Simulation summary

## Pd9Au2Hg2InSb2 [Cmmm]
r2SCAN meta-GGA results
net magnetic moment: 0.0 μB/atom

## Mn5Si3B [Cmc21]
r2SCAN meta-GGA results
net magnetic moment: 1.5 μB/atom

## Ca24PdSn3O32 [Amm2]
r2SCANh results
net magnetic moment: 0.0 μB/atom

## BaSrTa2O4N2 [Pmma]
r2SCAN+rVV10 results
net magnetic moment: 0.0 μB/atom

## WFePt2 [P4/mmm]
r2SCAN meta-GGA results
net magnetic moment: 0.0 μB/atom

## CoSi4 [I41/amd]
r2SCAN meta-GGA results
net magnetic moment: 0.0 μB/atom

## CoGa [P213]
DFT (PBEsol) results
remark: the magnetic order is undecided
net magnetic moment: 0.2 μB/atom

## Rb3Sc3Te2Se4 [P-3m1]
r2SCAN+rVV10 results
net magnetic moment: 0.0 μB/atom

## Mg19Zn21Al4Si40P84 [C2]
LAK results
net magnetic moment: 0.0 μB/atom

## IrPt6CuSi4 [P-43m]
OFR2 results
net magnetic moment: 0.0 μB/atom

## Y2HfRu [Pnma]
SCAN results
net magnetic moment: 0.0 μB/atom

## Ba2AgInTe4 [I-42m]
r2SCAN+rVV10 results
net magnetic moment: 0.0 μB/atom

## TiNb6Se13 [P21/m]
r2SCAN+rVV10 results
remark: the magnetic order is undecided
net magnetic moment: 0.0 μB/atom

## ZrMnGe [P63mc]
r2SCAN meta-GGA results
net magnetic moment: 1.1 μB/atom

## RhMo2O6 [P42/mnm]
r2SCAN meta-GGA results
net magnetic moment: 0.0 μB/atom

## Ti7Al3B20 [P6/mmm]
r2SCAN meta-GGA results
net magnetic moment: 0.0 μB/atom

## Cs3Nb9Sb7 [P-6m2]
r2SCAN+rVV10 results
net magnetic moment: 0.0 μB/atom

## TlPa3O8 [R-3m]
r2SCAN+rVV10 results
net magnetic moment: 0.0 μB/atom

## Cs2NaGdHF5 [I4mm]
r2SCAN meta-GGA results
remark: the magnetic order is undecided
net magnetic moment: 0.7 μB/atom

## AcBiO2Te [I4mm]
r2SCAN+rVV10 results
net magnetic moment: 0.0 μB/atom

## W7Zn [Im-3m]
r2SCAN meta-GGA results
net magnetic moment: 0.0 μB/atom

## NiSeO4 (nickel selenate) [Cmcm]
r2SCAN+U+rVV10 results
net magnetic moment: 0.0 μB/atom

## PaSiSe [P4/nmm]
r2SCAN meta-GGA results
remark: the magnetic order is undecided
net magnetic moment: 0.0 μB/atom

## Mg2Be2As2Te [R-3m]
HSE06+D3 results
net magnetic moment: 0.0 μB/atom

## LuMn26Co27 [Pm-3m]
r2SCAN meta-GGA results
net magnetic moment: 2.1 μB/atom

## Cs2TlYI6 [P21/c]
r2SCAN+rVV10 results
net magnetic moment: 0.0 μB/atom

## antiperovskite Ca3SnO [Pm-3m]
r2SCANh results
net magnetic moment: 0.0 μB/atom

## MoSi2-type FeAl2 [I4/mmm]
r2SCAN meta-GGA results
net magnetic moment: 0.0 μB/atom

## Ba4LaAsS4 [I4/m]
HSE06+D3 results
net magnetic moment: 0.0 μB/atom

## Li2WO4·H2O [Ama2]
r2SCAN meta-GGA results
net magnetic moment: 0.0 μB/atom

## LaRhPdP [Cmcm]
r2SCAN meta-GGA results
net magnetic moment: 0.0 μB/atom

## LaI2Cl [P21/m]
r2SCAN+rVV10 results
net magnetic moment: 0.0 μB/atom